Simulation summary

r²SCAN+rVV10+SOC gives W_Se in free-standing monolayer 2H-WSe2 (remark: such values missed their lab check) a transition level above valence band (+2/+1) of -0.76 eV, a transition level below conduction band (+2/+1) of 2.17 eV, a transition level relative to the vacuum level (+2/+1) of -5.85 eV, a transition level above valence band (+1/0) of 0.32 eV, a transition level below conduction band (+1/0) of 1.09 eV and a transition level relative to the vacuum level (+1/0) of -4.77 eV.

PBEsol on rescaled r²SCAN geometries predicts that a freestanding 1.24 nm thick membrane with (110) surface orientation, made of CoSi (cobalt monosilicide) (space group P2_13) ([1-10] transport at 300 K, slab of 24 atomic layers with two silicon-terminated surfaces, each cleaved 0.58 Å above the subsurface Co/Si layer) (remark: not checked against measurements; functionals differ widely on its moments) has a ballistic conductance per width (Fermi level shifted by -0.2 eV) of 4.07 G₀/nm, a ballistic conductance per width (Fermi level shifted by -0.1 eV) of 4.41 G₀/nm, a ballistic conductance per width (Fermi level shifted by +0.1 eV) of 4.42 G₀/nm and a ballistic conductance per width (Fermi level shifted by +0.2 eV) of 3.61 G₀/nm.

r²SCAN+rVV10//rev-vdW-DF2 gives (CH3)3CNH2* dissociation to CH3C(CH3)CH3* + NH2* on β-Mo2N(001) (Mo/N termination) (remark: the same calculation in rev-vdW-DF2 missed its lab check) an activation barrier from the adsorbed reactant of 1.38 eV and an energy of the transition state relative to the gas-phase reactant of -0.37 eV.

CCSD(T)//ωB97X-D3(BJ) gives the gas-phase dipolar dissociation e⁻ + CH2FCH2F → CH2F⁺ + CH2F⁻ + e⁻ (parent molecule: 1,2-difluoroethane) (remark: not checked against measurements) a thermochemical threshold energy at 0 K of 12.72 eV.

RPBE//rev-vdW-DF2 predicts that Nb(CH3)Cl2 adsorbed on Si-terminated NbSi2(10-12) (remark: the same calculation in rev-vdW-DF2 missed its lab check; the surface itself rearranges) has a formation energy (against Nb(s), CH4(g), HCl(g) and H2(g)) of -1.81 eV.

RPBE gives Sn at the Rh(111)/α-quartz SiO2(0001) coincidence interface with O-terminated SiO2 (interfacial solute density of one atom per 0.81 nm², 13:4 surface cells in coincidence at 13.9°, SiO2 side strained by -1.5% and -1.5%) (remark: the same calculation in r2SCAN missed its lab check; an idealized interface, with no sites tried inside the SiO2; the fracture surfaces are metastable; the bare oxygen-rich face may have a lower form) a Rice-Wang change in the work of separation per solute atom (negative if embrittling) (solute on the Rh fracture surface) of -1.10 eV.

r²SCAN-D4//ωB97X-D3(BJ) predicts that the gas-phase EI fragmentation pathway SiCl(NH2)3 + e⁻ → [SiCl(NH2)2]⁺ + NH2 + 2e⁻ (remark: not checked against measurements) has a thermochemical threshold energy at 0 K of 10.74 eV.

RPBE//rev-vdW-DF2 gives breakdown of AlH(CH3) already adsorbed on Al/Rh-terminated RhAl(110) into AlH* and CH3* (remark: this method puts whole depositions too far uphill; a bond is so stretched that an adsorbate may be little more than its pieces) a reaction energy (each species adsorbed separately) of 1.11 eV.